First-principles data

[SCAN+rVV10] HfZrSe₃Te (space group Pm), neutral missing tellurium atom (next to 2 Hf and 1 Zr), 24-atom cell, chemical potentials of the pure elements (remark: doubtful: it includes the strain energy of another functional's geometry): formation energy = 2.9 eV
[GGA-PBEsol] K₂YSbS₄ (space group P2/m), neutral yttrium antisite on the potassium site (site 1 of 2), 32-atom cell, chemical potentials of the pure elements: formation energy = 0.2 eV
[BEEF-vdW] Y₂Ru₃CoSi₄ (space group P-4m2), neutral native yttrium interstitial, 30-atom cell, chemical potentials of the pure elements (remark: doubtful: it includes the strain energy of another functional's geometry): formation energy = 5.9 eV
[HSE] vacancy-ordered double perovskite potassium hexachlorotitanate (space group Fm-3m), neutral missing chlorine atom, 36-atom cell, chemical potentials of the pure elements (remark: doubtful: it includes the strain energy of another functional's geometry): formation energy = 2.0 eV
[HSE] Cd₆Se₅Te (space group Pmm2), neutral native tellurium interstitial, 24-atom cell, chemical potentials of the pure elements (remark: doubtful: it includes the strain energy of another functional's geometry): formation energy = 2.1 eV
[r²SCAN] Cd₇S₄Se₃ (space group R3m), neutral missing sulfur atom (site 3 of 4), 42-atom cell, chemical potentials of the pure elements: formation energy = 3.1 eV
[r²SCAN] Ti₄Ir₇Ge₆ (space group Im-3m), neutral germanium antisite on the titanium site, 34-atom cell, chemical potentials of the pure elements: formation energy = 3.2 eV
[AM05] Ag₅Al (space group Cmmm), neutral missing silver atom (site 2 of 3), Ag-rich case, periodic cell with 36 atoms (remark: doubtful: it includes the strain energy of another functional's geometry): formation energy = 1.2 eV
[BEEF-vdW] Hf₄CuZn (space group P4/mcc), neutral zinc antisite on the hafnium site, 24-atom cell, chemical potentials of the pure elements (remark: doubtful: it includes the strain energy of another functional's geometry): formation energy = 0.3 eV
[r2SCAN+rVV10] LaCu₂BiO₂Te₂ (space group P4mm), neutral missing oxygen atom, 32-atom cell, chemical potentials of the pure elements (remark: doubtful: it includes the strain energy of another functional's geometry): formation energy = 4.3 eV
[N12] PtPdAg₁₄ (space group Amm2), neutral missing silver atom (site 5 of 7), 32-atom cell, chemical potentials of the pure elements (remark: doubtful: it includes the strain energy of another functional's geometry): formation energy = 1.4 eV
[BEEF-vdW] YbNi2Si2 (space group I4/mmm), neutral Si vacancy, 25-atom cell, from the pure elements (remark: doubtful: it includes the strain energy of another functional's geometry): formation energy = 2.3 eV